Simulation summary

orthorhombic AsNO [I212121] was studied in SevenNet-l3i5 (machine-learned potential), where its polycrystalline shear modulus in the Voigt-Reuss-Hill approximation equals 25.42 GPa, its aggregate Young's modulus Y (VRH) equals 62.97 GPa, its νH equals 0.239, its aggregate compressional wave velocity VP equals 4.487 km/s, its transverse sound velocity vt of the polycrystalline aggregate equals 2.628 km/s and its Debye temperature derived from elastic moduli equals 345.9 K.

Within Stillinger-Weber (force field), tetragonal Zn5SeTe4 [I-4] is found to have a polycrystalline shear modulus in the Voigt-Reuss-Hill approximation of 24.58 GPa, an aggregate Young's modulus Y (VRH) of 65.12 GPa, a stiffness matrix element C11 of 92.29 GPa, a stiffness matrix element C12 of 46.50 GPa, a stiffness matrix element C13 of 48.08 GPa and a stiffness matrix element C33 of 86.24 GPa.

Within r²SCAN, monoclinic YbHOSe [P21/m] (remark: 4f levels left out) is found to have a polycrystalline shear modulus in the Voigt-Reuss-Hill approximation of 32.43 GPa, an aggregate Young's modulus Y (VRH) of 84.94 GPa, a νH of 0.310, an aggregate compressional wave velocity VP of 4.076 km/s and a transverse sound velocity vt of the polycrystalline aggregate of 2.141 km/s.

Within PET-OMat-S (machine-learned potential), Cu3Co4Ni5 [Pmm2] is found to have a polycrystalline shear modulus in the Voigt-Reuss-Hill approximation of 76.36 GPa, an aggregate Young's modulus Y (VRH) of 201.4 GPa, a νH of 0.319, an aggregate compressional wave velocity VP of 5.642 km/s, a transverse sound velocity vt of the polycrystalline aggregate of 2.912 km/s and a Debye temperature derived from elastic moduli of 435.6 K.

Within GGA-PBEsol, NiCu [Pm-3m] (remark: doubtful: the cell is unstable against strain in DFT) is found to have a polycrystalline shear modulus in the Voigt-Reuss-Hill approximation of 43.63 GPa, an aggregate Young's modulus Y (VRH) of 121.8 GPa, a stiffness matrix element C11 of 195.6 GPa, a stiffness matrix element C12 of 192.5 GPa, a stiffness matrix element C44 of 138.3 GPa and a νH of 0.395. In experiments on Cu0.5Ni0.5 (alloy, Fm-3m), the Young's modulus is 200 GPa (film, homogeneous annealed foil, (111) texture, in-plane, microtensile test).

K2MgCl2Br2 [I4/mmm] was studied in PET-OMat-S (machine-learned potential), where its polycrystalline shear modulus in the Voigt-Reuss-Hill approximation equals 9.59 GPa, its aggregate Young's modulus Y (VRH) equals 24.75 GPa, its stiffness matrix element C11 equals 39.33 GPa, its stiffness matrix element C12 equals 11.47 GPa, its stiffness matrix element C13 equals 11.07 GPa and its stiffness matrix element C33 equals 32.40 GPa.

Within PET-OMAD-S (machine-learned potential), monoclinic Hg3PI3 [Pm] is found to have a polycrystalline shear modulus in the Voigt-Reuss-Hill approximation of 5.71 GPa, an aggregate Young's modulus Y (VRH) of 15.37 GPa, a νH of 0.347, an aggregate compressional wave velocity VP of 1.892 km/s, a transverse sound velocity vt of the polycrystalline aggregate of 0.915 km/s and a Debye temperature derived from elastic moduli of 93.37 K.

Cd2ZnS3 [P3m1] was studied in Stillinger-Weber (force field), where its polycrystalline shear modulus in the Voigt-Reuss-Hill approximation equals 39.65 GPa, its aggregate Young's modulus Y (VRH) equals 100.9 GPa, its stiffness matrix element C11 equals 133.7 GPa, its stiffness matrix element C12 equals 45.51 GPa, its stiffness matrix element C13 equals 43.09 GPa and its stiffness matrix element C33 equals 132.6 GPa.

Within PET-OMat-S (machine-learned potential), orthorhombic PdPtMn2 [Pmmm] (remark: not the ground state) is found to have a polycrystalline shear modulus in the Voigt-Reuss-Hill approximation of 50.28 GPa, an aggregate Young's modulus Y (VRH) of 132.5 GPa, a νH of 0.318, an aggregate compressional wave velocity VP of 4.080 km/s, a transverse sound velocity vt of the polycrystalline aggregate of 2.109 km/s and a Debye temperature derived from elastic moduli of 284.4 K.

Within GGA-PBEsol, tetragonal PtCo3Fe3Mn [P4mm] (remark: not the ground state) is found to have a polycrystalline shear modulus in the Voigt-Reuss-Hill approximation of 68.04 GPa, an aggregate Young's modulus Y (VRH) of 181.3 GPa, a stiffness matrix element C11 of 222.4 GPa, a stiffness matrix element C12 of 180.3 GPa, a stiffness matrix element C13 of 141.8 GPa and a stiffness matrix element C33 of 249.4 GPa.

trigonal PbInScCl6 [P312] was studied in WC, where its polycrystalline shear modulus in the Voigt-Reuss-Hill approximation equals 4.75 GPa, its aggregate Young's modulus Y (VRH) equals 13.31 GPa, its stiffness matrix element C44 equals 6.97 GPa, its transverse sound velocity vt of the polycrystalline aggregate equals 1.145 km/s and its Debye temperature derived from elastic moduli equals 124.9 K.

Within GGA-PBEsol, CsHgTlCl6 [P312] is found to have a polycrystalline shear modulus in the Voigt-Reuss-Hill approximation of 4.16 GPa, an aggregate Young's modulus Y (VRH) of 11.44 GPa, a stiffness matrix element C11 of 26.82 GPa, a stiffness matrix element C12 of 17.17 GPa and a stiffness matrix element C13 of 10.82 GPa.

Within PET-OMat-S (machine-learned potential), orthorhombic Pb2U [Cmmm] is found to have a polycrystalline shear modulus in the Voigt-Reuss-Hill approximation of 23.72 GPa, an aggregate Young's modulus Y (VRH) of 61.79 GPa, a νH of 0.303, an aggregate compressional wave velocity VP of 2.559 km/s, a transverse sound velocity vt of the polycrystalline aggregate of 1.362 km/s and a Debye temperature derived from elastic moduli of 148.8 K.

Within r²SCAN, Pb3Sn2HgSe6 [C2/m] is found to have a polycrystalline shear modulus in the Voigt-Reuss-Hill approximation of 20.88 GPa, an aggregate Young's modulus Y (VRH) of 53.31 GPa, a νH of 0.276, an aggregate compressional wave velocity VP of 2.986 km/s and a transverse sound velocity vt of the polycrystalline aggregate of 1.660 km/s.

Within PET-OMat-S (machine-learned potential), KBaAs [P-62m] is found to have a polycrystalline shear modulus in the Voigt-Reuss-Hill approximation of 12.35 GPa, an aggregate Young's modulus Y (VRH) of 31.65 GPa, a stiffness matrix element C11 of 38.52 GPa, a stiffness matrix element C12 of 19.79 GPa, a stiffness matrix element C13 of 13.09 GPa and a stiffness matrix element C33 of 47.79 GPa.

Within PET-OMat-S (machine-learned potential), VCuGa2 [P4/mmm] is found to have a polycrystalline shear modulus in the Voigt-Reuss-Hill approximation of 64.75 GPa, an aggregate Young's modulus Y (VRH) of 166.7 GPa, a stiffness matrix element C11 of 192.2 GPa, a stiffness matrix element C12 of 83.97 GPa, a stiffness matrix element C13 of 101.6 GPa and a stiffness matrix element C33 of 222.7 GPa.